| crystal | space group | functional | remark | ΔE$_{mix}$ vs. P$\bar{4}$3m Ba$_{3}$GeO$_{5}$ and P$\bar{4}$3m Ba$_{3}$GeS$_{5}$ [meV per atom] |
|---|---|---|---|---|
| Ba$_{3}$GeS$_{3}$O$_{2}$ | Cmm2, no. 35 | r2SCAN | doubtful: the cell and its end members may not have kept one structure | 6.242 |
| Ba$_{3}$GeS$_{2}$O$_{3}$ | R3m, no. 160 | PBEsol | doubtful: the cell and its end members may not have kept one structure | 28.59 |